When Na4LiI5 (R-3m) (biaxial ε∥ = +2%, (11-20) plane) is calculated with SevenNet-l3i5 (machine-learned potential), the strain energy is 2.238 meV/atom and the average of the two in-plane principal stresses (tension taken as positive) is 0.523 GPa.